Calculated properties

Ga dangling bond (backed by two As and one O) with added NH2 near the interface of Al2O3 on cation-terminated In0.5Ga0.5As(001), depth 0.4 Å in In₀.₅Ga₀.₅As from interface 1, upper cation-terminated In₀.₅Ga₀.₅As(001)/Al₂O₃ interface | HSE06 hybrid DFT (remark: one site in one model; the site was built around H, so may be tight; a lower structure may be missing; not checked against measurements) | passivation energy relative to molecular N₂ and H₂, E_F at In₀.₅Ga₀.₅As mid-gap, negative when exothermic -1.21 eV | passivation reaction energy (negative if exothermic) from NH₃, releasing 1/2 H₂, Fermi level at mid-gap of In₀.₅Ga₀.₅As -0.10 eV
a Ge dangling bond (backed by three Ge) with added NH2 near the interface of GeO2 on Ge(001), 1.4 Å into the Ge from interface 2 | HSE06 hybrid DFT (remark: one site in one model; the site was built around H, so may be tight; a lower structure may be missing; the passivant also bonds to other atoms; its depth differs with its charge; not checked against measurements) | reaction energy for passivation exchanging atoms with gas-phase N₂ and H₂, Fermi level at mid-gap of Ge, exothermic negative -1.16 eV | energy of the passivation reaction consuming NH₃ and liberating 1/2 H₂, for a Fermi level in the middle of the Ge gap (negative values exothermic) -0.05 eV
SiO₂/Si₀.₇₅Ge₀.₂₅(110) strained to Si, Si dangling bond (backed by three Si, a centre of the Pb family) with added NH2 near the interface, within Si₀.₇₅Ge₀.₂₅, 0.8 Å from interface no. 2 | r2SCAN meta-GGA (remark: one site in one model; the site was built around H, so may be tight; a lower structure may be missing; its depth differs with its charge; not checked against measurements) | passivation energy relative to molecular N₂ and H₂, E_F at Si₀.₇₅Ge₀.₂₅ mid-gap, negative when exothermic -1.80 eV | passivation reaction energy (negative if exothermic) from NH₃, releasing 1/2 H₂, Fermi level at mid-gap of Si₀.₇₅Ge₀.₂₅ -0.81 eV
O vacancy with added NH near the interface of SiO2 on Si0.5Ge0.5(001) strained to Si, within Si₀.₅Ge₀.₅, 0.3 Å from interface no. 1 | r2SCAN meta-GGA (remark: one site in one model; not checked against measurements) | passivation energy relative to molecular N₂ and H₂, E_F at Si₀.₅Ge₀.₅ mid-gap, negative when exothermic -2.75 eV | passivation reaction energy (negative if exothermic) from NH3, releasing H2 (Fermi level at mid-gap of Si0.5Ge0.5) -1.76 eV
C dangling bond with three Si back-bonds and added NH₂ near the SiO₂ interface on the polar faces of 4H-SiC, 4H-SiC(0001̄) C-face/SiO₂, interface no. 2, 1.0 Å on the semiconductor side | HSE06 hybrid DFT (remark: one site in one model; the site was built around H, so may be tight; a lower structure may be missing; its depth differs with its charge; not checked against measurements) | passivation reaction energy (negative if exothermic) exchanging atoms with N2 molecules and H2 molecules (Fermi level at mid-gap of 4H-SiC) -0.90 eV | passivation energy using NH₃, liberating 1/2 H₂, negative when exothermic, with E_F at gap centre of 4H-SiC 0.21 eV